Ti-Ga compound Ti3Ga5 in Pmmm
functional: r²SCAN
density of states within about 0.2 eV of the Fermi energy: 0.481 states/eV per atom

CaSeO3 in P21/c
functional: G0W0+BSE
electron–hole binding energy of the lowest direct excitonic state: 1.183 eV
lowest optically allowed excitonic transition energy: 5.305 eV
refractive index n at 589 nm with electron-hole interaction: 1.941

Hg7Se5Te2 in R3m, -0.75% equibiaxial strain in (0001)
functional: PET-OMAD-S+D3(BJ) (machine-learned potential)
E_strain: 0.777 meV atom⁻¹
average in-plane stress (σxx + σyy)/2 (tensile > 0): -0.564 GPa

Hg5ZnS4TeSe in Pm, at 1 GPa
functional: r²SCAN
V/N: 26.5 Å3/atom

BaPb3 in Pm-3m
functional: LDA
V/N: 30.7 Å3/atom

C8H6Se2 in P2_1/c, pressure: 6 GPa
functional: rVV10
minimum optical phonon frequency ω_min at the Γ point (imaginary modes negative): 55.53 1/cm

C2H12Ga2N2 in P2_1/c, pressure: 4 GPa
functional: DSH
theoretical band gap: 7.13 eV

HfZrV2Se2Te6 in Pm
functional: rev-vdW-DF2
V/N: 26.1 Å3/atom

Lu2Sc6SbAs7 in Imm2, ε = +2% along [010], all other strain components zero
functional: SG4
E_strain: 4.510 meV atom⁻¹
uniaxial stress (+ tensile, − compressive): 3.562 GPa

ScBiO4 in Cmmm, +1% biaxial strain in the (010) plane, other dimensions held
functional: MN12-SX
strong-absorption onset (α = 10 μm⁻¹): 3.278 eV
reflectance at 589 nm: 15.42 %
index of refraction n for 589 nm light: 2.293
extinction coefficient κ (λ = 589 nm): 0.002
index of refraction n for 193 nm light: 2.162
extinction coefficient κ (λ = 193 nm): 0.567

CuAgAs2N4 in I-4
functional: MS2
theoretical band gap: 0.00 eV

titanium chromium nitride (Ti2Cr2N3) in I4/mmm
functional: GGA-PBEsol
V/N: 9.4 Å3/atom